First-principles data

Task: estimate the r2SCAN meta-GGA result for Zn$_3$Pb$_2$S$_2$Se$_3$ (space group R3m).
Answer: enthalpy of formation -0.66 eV/atom

Task: estimate the SG4 result for Cu$_4$Pt$_5$ (space group I4/mmm).
Answer: enthalpy of formation -0.09 eV/atom

Q: What does GGA-PBEsol give for ordered Ga$_{0.5}$Al$_{0.5}$BAs$_2$ (space group Amm2)?
A: The enthalpy of formation is 0.00 eV/atom.

Q: What does r2SCAN meta-GGA give for Ni$_2$Au (space group I4/mmm)?
A: The enthalpy of formation is 0.12 eV/atom.

Q: What does LAK give for Ti$_6$Zr$_3$CN$_2$ (space group C2/m) (remark: doubtful: it includes the strain energy of another functional's geometry)?
A: The enthalpy of formation is -0.85 eV/atom.

Task: estimate the MACE-MPA-0 (machine-learned potential) result for La$_2$LiO$_3$H (space group Immm).
Answer: enthalpy of formation -2.69 eV/atom

Q: What does r2SCAN+D3(BJ)-ATM give for PtHfSrBaO$_6$ (space group Cm)?
A: The enthalpy of formation is -2.73 eV/atom.

Q: What does PBEsol+D3(BJ) give for Bi$_3$Cu$_4$Ag$_4$Sb (space group P-43m) (remark: doubtful: it includes the strain energy of another functional's geometry)?
A: The enthalpy of formation is 0.15 eV/atom.